DFT results

Crystal  Symmetry  System  Functional  Remark  Result
pristine TiN(100) surface  -  reaction AlCl3 → AlCl2* + Cl* (dissociative adsorption), cell cross-section 1.16 nm² parallel to the surface  r2SCAN+rVV10  its electronic state is in doubt  ZPE contribution to the surface reaction barrier E_a, referenced to the adsorbed reactant -0.03 eV; ZPE correction to the adsorption energy of the unreacted adsorbed state 0.04 eV
unmodified rhenium (0001)  -  ordered monolayer of the amine C12H27N (R-NH2 → RNH2*, R = dodecyl), coverage 3.81 molecules nm⁻², 1 per surface cell  r2SCAN+rVV10 on rev-vdW-DF2 geometries  this kind of calculation missed its lab check; such changes were mostly too negative  work function shift relative to the uncoated surface -2.80 eV
the reaction H2* → 2 H* on Mo(321) precovered with 3.6 N(CH3)2 per nm²  -  1.11 nm² cell  harmonic transition-state theory on r2SCAN+rVV10//rev-vdW-DF2  the same calculation in rev-vdW-DF2 missed its lab check on clean surfaces' barriers  log10 of the reverse reaction rate per site in s⁻¹ at unit coverages and 300 °C 0.4; log10 of the unblocked reaction probability per gas-surface encounter at 300 °C (no blocking by the layer) 0.0
α-cristobalite SiO2(101) with 4.9 single silanols per nm²  -  N atom (in C8H17N2Ni; bonded to 2 C and Ni; accepting an H bond from O; one of 2 alike) of the adsorbed product of the step O-H* + Ni(iPr-amd)2 → O-Ni(iPr-amd)* + HiPr-amd (iPr-amd = N,N'-diisopropylacetamidinato), coverage 0.61 per nm²  HSE06 ΔSCF on r2SCAN+rVV10 geometries  its lab check passed, but had no case like this; the product may have lower forms  N 1s core ionization energy (relative to the vacuum level of the surface with no adsorbate, calibrated using one experimental peak) 403.63 eV
neutral complex [Pt(C2H3N3)(OH)4(H2O)] in water  -  octahedral, singlet, ligand bound by 1 ring N, protonated at ring N; ligand, in any protonation state: 1,2,4-triazole  B3LYP-D4/C-PCM with 12 explicit outer waters  -  average Pt–N bond distance to the ligand ring 2.027 Å; average Pt–OH bond length 2.009 Å; Pt–water bond distance (avg.) 2.073 Å; number of solute–H···OH₂ hydrogen bonds to the outer waters 6; number of hydrogen bonds accepted from outer-sphere water molecules 8
bare (1-102)-oriented α-Al2O3 substrate  -  ordered monolayer of the phosphonic acid C18H39O3P (R-PO(OH)2 → RPO3H* + H*, R = octadecyl, H* on a surface anion)  BEEF-vdW on rev-vdW-DF2 geometries  not checked against measurements; a small difference, which magnifies errors; at one density or more, protons moved, so the layer isn't quite the equation's product  ΔE per added molecule (2.74 → 4.11 molecules/nm², ΔE < 0 favorable) -4.2 eV
gaseous Nb(O)HEt2  -  name: diethylhydridooxoniobium  ωB97X-D3(BJ)  -  niobium–oxygen distance 1.684 Å; niobium–hydrogen distance (centre to ligand) 1.806 Å; niobium–carbon distance (centre to ligand) 2.153 Å; bond angle ∠(C–Nb–C) 93 deg; angle subtended at Nb by C and H 120 deg; angle subtended at Nb by C and O 107 deg
V  #229  Cl bound to a monovacancy  PBEsol on rescaled r2SCAN geometries  not checked against measurements; run without spin, though r2SCAN would give the crystal moments  log10 of the vacancy-to-host-atom ratio at which half of the chlorine is trapped at 100 °C -35.8; log10 of the vacancy-to-host-atom ratio at which half of the chlorine is trapped at 400 °C -20.5; log10 of the vacancy-to-host-atom ratio at which half of the chlorine is trapped at 800 °C -13.4